[r2SCAN+rVV10] Pm-3m NiAl(110) on P63mc BeO(10-10) (remark: this method failed a lab check: work of separation): work of separation = 0.59 J/m²
[r2SCAN+rVV10 with HSE06 band edges] tetragonal HgCdTe₂(001) [zincblende (100)] on tetragonal CdZnTe₂(100) [zincblende (110)]: valence band offset ΔEv (positive if lower in CdZnTe₂) = 0.09 eV, conduction band offset ΔEc (positive if lower in CdZnTe₂) = -1.01 eV